| formula | symmetry | case | theory | remark | result |
|---|---|---|---|---|---|
| K5SCl3 | P-62m | - | DFT-LDA | - | effective mass of electrons 0.49 mₑ |
| tetragonal potassium scandium niobium oxide (KScNb2O6) | P4/mmm, No. 123 | - | MACE-MPA-0 (machine-learned potential) | - | elastic stiffness constant C11 327.9 GPa; elastic stiffness constant C12 106.6 GPa; elastic stiffness constant C13 94.67 GPa; elastic stiffness constant C33 376.0 GPa; elastic stiffness constant C44 -164.2 GPa |
| CoPtPAs | Pmm2 | on the lattice of CoNiPAs | DFT (r2SCAN) | - | near-Fermi-level density of states (DOS, window half-width ≈ 0.2 eV) 0.462 states/eV per atom |
| In8P3As5 | Pm | +2% biaxial strain in the (001) plane | hybrid DFT (HSE06) | - | calculated VBM–CBM gap 0.48 eV |
| NbW3S4Se4 | Pm | - | r2SCAN+D3(BJ) | - | calculated VBM–CBM gap 0.00 eV |
| orthorhombic copper tin antimonide (Cu6SnSb) | Pmm2, No. 25 | - | PET-MAD-S 1.6 (machine-learned potential) | - | enthalpy of formation 0.06 eV atom⁻¹ |
| tetragonal barium copper thallium oxide (Ba2CuTlO5) | P4/mmm, No. 123 | +2% biaxial strain in the (001) plane | PBE+D3 | doubtful | near-Fermi-level density of states (DOS, window half-width ≈ 0.2 eV) 0.622 states/eV per atom |
| orthorhombic titanium tin oxide (TiSnO4) | Cmmm, No. 65 | - | HSEsol | - | calculated min. direct gap 3.195 eV |
| sigma-Ni2P2O7 | P21/c | -1% biaxial strain in the (001) plane | DFT (PBEsol) | not the ground state | maximum site-projected spin moment 1.616 μB; E(ε) − E(0) 1.534 meV atom⁻¹; direction-averaged in-plane stress σip (positive for tension) -2.155 GPa |
| Sr2FeBiO6 | Fm-3m | - | DFT (PBEsol) | not the ground state | unit-cell parameter a 8.113 Å; mass density 6.667 g/cc; average nearest-neighbor distance 2.100 Å |
| HfZrN2 | P-3m1 | - | DFT (r2SCAN) | - | near-Fermi-level density of states (DOS, window half-width ≈ 0.4 eV) 0.242 states/eV per atom |
| Au3Cd | Pm-3m | at 6 GPa | AM05 | - | near-Fermi-level density of states (DOS, window half-width ≈ 0.2 eV) 0.301 states/eV per atom |